Calculated properties

When a 4-atom Mo cluster on α-cristobalite SiO2(101) with 4.9 Si-H per nm² (lowest form found, unreacted with the surface) is calculated with rev-vdW-DF2 (remark: the same calculation in r2SCAN+rVV10 missed its lab check; rests on an intact structure that is metastable against reacting with the surface; the heaped form may be barely stable, or a saddle), the energy gain per atom on clustering of isolated adatoms (positive if clustering is favourable) is 3.03 eV, the energy per atom above the bulk-metal reference is 3.51 eV, the per-atom atomization energy of the supported cluster, to free atoms and the bare surface is 3.25 eV and the energy to split into supported clusters of 2 and 2 atoms is 3.42 eV.

When a cluster of 3 Ta atoms on adsorbate-free Si(100) in the p(2×2) buckled-dimer reconstruction (lowest-energy geometry found, no chemical reaction with the support) is calculated with rev-vdW-DF2 (remark: the same calculation in r2SCAN+rVV10 missed its lab check; may include a change of the surface itself; an atom lies within the surface; rests on an intact structure that is metastable against reacting with the surface; the flat form isn't level), the energy gain per atom on clustering of isolated adatoms (positive if clustering is favourable) is 0.20 eV and the energy required to detach a single atom from the cluster onto the bare surface as an isolated adatom is 1.01 eV.

We ran RPBE on the clean IrO2(110) surface with an adsorbed Ru_2 cluster (lowest-energy geometry found, no chemical reaction with the support) (remark: the same calculation in r2SCAN+rVV10 missed its lab check; may include a change of the surface itself; the thin slab distorts) and found that its energy gain per atom on clustering of isolated adatoms (positive if clustering is favourable) is 0.91 eV and its energy required to detach a single atom from the cluster onto the bare surface as an isolated adatom is 1.82 eV.

When the clean InP(110) surface with an adsorbed Cu_3 cluster (lowest-energy geometry found, no chemical reaction with the support) is calculated with DFT-PBEsol (remark: the same calculation in r2SCAN+rVV10 missed its lab check; an atom lies within the surface; may include a change of the surface itself; includes the cost of raising sunken adatoms to the surface; rests on an intact structure that is metastable against reacting with the surface; the flat form isn't level), the energy gain per atom on clustering of isolated adatoms (positive if clustering is favourable) is 0.37 eV and the energy required to detach a single atom from the cluster onto the bare surface as an isolated adatom is 0.33 eV.

We ran RPBE on a supported Ir_3 cluster on Ru(0001) with a quarter-monolayer (2×2) adlayer of hcp-site O (lowest-energy configuration found, surface reaction allowed) (remark: the same calculation in r2SCAN+rVV10 missed its lab check; it reacts with the surface, and a lower structure may well be missing) and found that its energy gain per atom on clustering of isolated adatoms (positive if clustering is favourable) is 1.18 eV, its energy per atom above the bulk-metal reference is 1.16 eV and its per-atom atomization energy of the supported cluster, to free atoms and the bare surface is 5.37 eV.

When the clean GaAs(110) surface with an adsorbed Rh_2 cluster (lowest-energy configuration found, surface reaction allowed) is calculated with DFT-PBEsol (remark: the same calculation in r2SCAN+rVV10 missed its lab check; an atom lies within the surface; it reacts with the surface, and a lower structure may well be missing), the energy gain per atom on clustering of isolated adatoms (positive if clustering is favourable) is 0.23 eV, the energy per atom above the bulk-metal reference is 0.91 eV and the per-atom atomization energy of the supported cluster, to free atoms and the bare surface is 5.77 eV.

We ran rev-vdW-DF2 on the Ti cluster of 2 atoms on the hydroxylated α-Al2O3(0001) surface, with 15.3 bridging OH per nm² (lowest-energy configuration found, surface reaction allowed) (remark: the same calculation in r2SCAN+rVV10 missed its lab check; it reacts with the surface, and a lower structure may well be missing) and found that its energy gain per atom on clustering of isolated adatoms (positive if clustering is favourable) is 2.06 eV, its energy per atom above the bulk-metal reference is 1.86 eV and its per-atom atomization energy of the supported cluster, to free atoms and the bare surface is 3.53 eV.

We ran r2SCAN+rVV10 on a 6-atom Zn cluster on bare Ti-terminated TiN(111) (lowest-energy geometry found, no chemical reaction with the support) (remark: this method missed its lab check; a larger cell may hold a lower, longer shape; the slab's magnetism may be an artefact) and found that its energy gain per atom on clustering of isolated adatoms (positive if clustering is favourable) is 0.27 eV, its energy required to detach a single atom from the cluster onto the bare surface as an isolated adatom is 0.47 eV, its energy per atom above the bulk-metal reference is -0.49 eV, its per-atom atomization energy of the supported cluster, to free atoms and the bare surface is 2.18 eV, its energy to split into supported clusters of 4 and 2 atoms is 0.70 eV and its energy to split into supported clusters of 3 and 3 atoms is 0.84 eV.